DFT results

r²SCAN+rVV10 predicts that SiH4 adsorbate on Si–CH3-functionalized α-cristobalite SiO2(101) (Si–CH3: 4.9 nm⁻²) (molecularly adsorbed at 0.61 per nm²) has a minimum nonbonded Si(ads)···H(surf) distance of 2.97 angstrom and a largest-magnitude change in Si-H bond length on adsorption (signed) of 0.002 angstrom.